Calculated properties

Within r²SCAN+rVV10, the reaction O-H* + HfCp(NMe2)3 → O-Hf(C5H5)(NMe2)2* + HNMe2 (HfCp(NMe2)3 = (cyclopentadienyl)tris(dimethylamido)hafnium) on OH-terminated amorphous InGaZnO4 (6.9 OH nm⁻²) (supercell area of 1.16 nm²) (remark: one patch of a glass that a learned potential made; the slab has a lower form) is found to have a dTS(H–N) of the bond formed in the reaction of 1.57 Å, a dTS(Hf–O) of the bond formed in the reaction of 2.22 Å, an O–H separation at the saddle point for the bond that breaks of 1.04 Å and a lower limit on the imaginary-mode wavenumber at the TS of 34 1/cm.